{"formula": "Mg2InSbO6", "sg": "#146", "xc": "GGA-PBEsol", "electron effective mass m* [m₀]": 0.30}